PBEsol run on Rh2Si (Pnma, No. 62), Si self-interstitial (Si(i)) (remark: not checked against measurements) finished: E_f,eff (300 °C, stoichiometric composition) = 4.03 eV
r2SCAN run on Ti5Si3 (P6_3/mcm, No. 193), Si_Ti-V_Ti pair (remark: this method missed its lab check on diffusion in compounds; uses lower magnetic states in which it wasn't relaxed) finished: E_f,eff (300 °C, stoichiometric composition) = 6.13 eV
PBEsol run on ZrSi (Cmcm, No. 63), Si_Zr-V_Zr pair (remark: the same calculation in r2SCAN missed its lab check on diffusion in compounds) finished: E_f,eff (300 °C, stoichiometric composition) = 5.22 eV
r2SCAN run on the Al vacancy on Al-terminated C15 Al2Sc(111), ideal cut, lowest-energy termination (remark: not checked against measurements) finished: 300 °C effective formation energy referred to the bulk crystal at stoichiometry = 0.99 eV